First-principles data

| formula | symmetry | system | theory | remark | mean electron effective mass [m_e] | lab value |
|---|---|---|---|---|---|---|
| Rb5AgAs2 | R-3m | - | GGA-PBEsol | - | 0.17 | - |
| Na3BrI2 | Cc, No. 9 | P1 ordered phase, 56% dissimilar pairs | PBEsol+D3(BJ) | - | 0.37 | - |
| Li2PbGeS3Se | Cm, No. 8 | - | GGA-PBEsol | - | 0.36 | - |
| AuYO2 | C2/m | on the lattice of AuBiO2 | GGA-PBEsol | - | 0.44 | - |
| BaMgF4 | Cmcm | - | r²SCAN | - | 0.51 | - |
| C4O2Se4 | P21/c, No. 14 | (010) in-plane biaxial strain of +1.5%, no out-of-plane cell relaxation | r²SCAN+D3(BJ) | - | 2.39 | - |
| 1T-Sc2CCl2 | - | - | rVV10 | - | 0.56 | - |
| Cd2CoC10N4O8H14Cl4 | P-1, No. 2 | - | r²SCAN+rVV10 | doubtful | 4.80 | - |
| Pb2BiTaO6 | Pmm2 | - | GGA-PBEsol | - | 0.54 | - |
| α-quartz silica | - | strained +4.5% in shear between [0001] and [11-20] | GLLB-SC | doubtful: the differences between the cells may be largely numerical noise or rounding | 0.55 | SiO2 (amorphous): electron mass = 0.5 m_e (film, tunnelling effective mass, thermally grown thin oxide, Fowler-Nordheim tunnelling) |
| LaNa2BiS4 | P-1, No. 2 | - | r²SCAN | - | 0.94 | - |
| PdS6Br2 | P-1, No. 2 | uniaxial strain ε = +1% along [001] | r²SCAN+rVV10 | - | 1.23 | - |
| C2H4N4 | P21/c, No. 14 | at 1.5 GPa | DFT-LDA | - | 1.75 | - |
| C10H10Cl2N2Pd | C2/m, No. 12 | - | r²SCAN+SOC | doubtful | 2.26 | - |
| SnGeSTe | Pm | -1.5% uniaxial strain along [010] | vdW-DF-C09 | - | 0.28 | - |
| Ba3Mg4Zn2Sb6 | P31m, No. 157 | -2.4% strain along [11-20], no Poisson relaxation | GGA-PBEsol | - | 0.30 | - |
| NaB6C | Amm2, No. 38 | (001) biaxial strain, ε = +1% | HSE | - | 0.35 | - |
| niobium pentoxide | P-1, No. 2 | - | GLLB-SC | - | 1.23 | Nb2O5 (α): electron mass = 4 m_e (oxygen-deficient, n-type, Seebeck effect) |
| In3Al2B3P8 | P222, No. 16 | - | DFT-LDA | - | 0.60 | - |
| Ge3AsO4F3 | R3, No. 146 | at 4 GPa | GGA-PBEsol | - | 0.84 | - |
| InSO3H | P-1, No. 2 | - | optB86b-vdW | - | 0.77 | - |
| Zn3STe2 | P3m1, No. 156 | uniaxial strain ε = -0.5% along [1-100] | r²SCAN | - | 0.17 | - |
| BeGa2Te4 | I-4, No. 82 | - | PBEsol+D3(BJ) | - | 0.49 | - |
| GeAs4S7 | P-3m1, No. 164 | at the lattice parameters of GeSb4S7 | GLLB-SC | - | 0.23 | - |